DFT results

At the DFT (LDA) level, Na<sub>2</sub>Ga in I4/mcm, no. 140 (on the lattice of Na2Au) (remark: doubtful) shows a density of states within about 0.2 eV of the Fermi energy of 0.403 states/eV per atom.

At the DFT-PBE level, MgAuP in Pnma, no. 62 shows a lowest ω<sub>opt</sub>(Γ) (< 0 if imaginary) of -33.40 1/cm.